[PET-OMat-S (machine-learned potential)] Y3PbB [Pm-3m]: atomic volume = 25.7 Å3/atom